First-principles data

Task: estimate the r2SCAN meta-GGA result for Ce2UN3 [Immm].
Answer: energy of formation -1.6 eV/atom

Task: estimate the r2SCAN+rVV10 result for C10H10N4 [P-1].
Answer: energy of formation 0.0 eV/atom

Q: What does r2SCAN meta-GGA give for AgIn2GaSn [P4/nmm]?
A: The energy of formation is 0.1 eV/atom.

Q: What does r2SCAN meta-GGA give for Ac3CmZr4O14 [R-3m]?
A: The energy of formation is -3.7 eV/atom.

Task: estimate the r2SCAN meta-GGA result for MgCu3 [Pm-3m].
Answer: energy of formation 0.0 eV/atom

Task: estimate the r2SCAN+U+rVV10 result for FeF3 (iron(III) fluoride) [R-3].
Answer: energy of formation -2.5 eV/atom
Measurements on FeF3 (R-3c) find a formation enthalpy of -1020 kJ/mol.

Q: What does r2SCAN meta-GGA give for Sc4AsS3 [Cmmm]?
A: The energy of formation is -2.0 eV/atom.

Task: estimate the r2SCAN meta-GGA result for Ti8CrSb2 [Immm].
Answer: energy of formation -0.2 eV/atom

Q: What does r2SCAN+rVV10 give for Pb2TbUS6 [R3]?
A: The energy of formation is -1.4 eV/atom.

Q: What does r2SCAN meta-GGA give for HfRh3H [Pm-3m]?
A: The energy of formation is -0.7 eV/atom.

Task: estimate the r2SCAN+rVV10 result for NbNiSe3 [P21/m].
Answer: energy of formation -0.7 eV/atom

Task: estimate the r2SCAN meta-GGA result for Pt12In3Sn [P4/mmm].
Answer: energy of formation -0.4 eV/atom

Task: estimate the r2SCAN meta-GGA result for Nb2Co3Ga [P63/mmc].
Answer: energy of formation -0.2 eV/atom

Q: What does r2SCAN meta-GGA give for Sc2IrAl3 [R-3m]?
A: The energy of formation is -0.8 eV/atom.

Q: What does r2SCAN+U+rVV10 give for K2CoCl4 (potassium tetrachlorocobaltate) [P2_1/m]?
A: The energy of formation is -1.7 eV/atom.

Task: estimate the r2SCAN+U+rVV10 result for KCaCrBr6 [P-31c].
Answer: energy of formation -1.6 eV/atom